| Compound | Space group | Theory | Result |
|---|---|---|---|
| ZrNiIn₂ | Cmcm | r²SCAN | dNN(Ni–In) 2.59 Å; dNN(Zr–Ni) 2.82 Å |
| Y₄GaSbS₉ | Aea2 | r²SCAN | dNN(Ga–S) 2.27 Å; dNN(Sb–S) 2.45 Å; dNN(Y–S) 2.68 Å |
| Sc₂RhAg | P4/mmm | r²SCAN | dNN(Sc–Ag) 2.87 Å; dNN(Sc–Rh) 2.87 Å |
| Sr12Bi4PN3 | Im-3m | r2SCAN+rVV10 | dNN(Sr–N) 2.50 Å; dNN(Sr–P) 2.83 Å; dNN(Sr–Bi) 3.77 Å |
| TlTaO4 | P2/c | r²SCAN | dNN(Ta–O) 1.89 Å; dNN(Tl–O) 2.21 Å |
| RbLiNd₂Mo₄O₁₆ | C2/c | r²SCAN | dNN(Mo–O) 1.73 Å; dNN(Li–O) 2.03 Å; dNN(Nd–O) 2.37 Å; dNN(Rb–O) 2.79 Å |
| Zr₂NbZn | P4/mmm | r²SCAN | dNN(Zr–Zn) 2.93 Å; dNN(Zr–Nb) 2.94 Å |
| NaSr₂LaSe₄ | P2/m | r2SCAN+rVV10 | dNN(La–Se) 2.99 Å; dNN(Na–Se) 3.02 Å; dNN(Sr–Se) 3.08 Å |
| LiLaBi2 | P4/nmm | r2SCAN+rVV10 | dNN(Li–Bi) 2.86 Å; minimum Bi–Bi interatomic distance 3.18 Å; dNN(La–Bi) 3.37 Å |
| NiAl2Se4 | R-3m | r2SCAN+rVV10 | dNN(Al–Se) 2.31 Å; dNN(Ni–Se) 2.52 Å |
| Hf₆IrGa₂ | P6̄2m | r²SCAN | dNN(Hf–Ir) 2.65 Å; dNN(Hf–Ga) 2.92 Å |
| BaZn₆Al₂ | P4/mmm | r²SCAN | dNN(Zn–Al) 2.61 Å; minimum Zn–Zn interatomic distance 2.69 Å; dNN(Ba–Al) 3.47 Å |
| Ba₈Bi₃PBr₄ | R3̄m | r2SCAN+rVV10 | dNN(Ba–P) 3.26 Å; dNN(Ba–Bi) 3.41 Å; dNN(Ba–Br) 3.49 Å |
| TlFeF₄ | C2/c | r2SCAN+U | dNN(Fe–F) 1.89 Å; dNN(Tl–F) 2.61 Å |
| CeNi₂Sn | Pmma | r²SCAN | minimum Ni–Ni interatomic distance 2.53 Å; dNN(Ni–Sn) 2.58 Å; dNN(Ce–Ni) 2.66 Å |
| Y₃Sc₂Mg | P4/mmm | r²SCAN | dNN(Y–Mg) 3.34 Å; dNN(Y–Sc) 3.35 Å |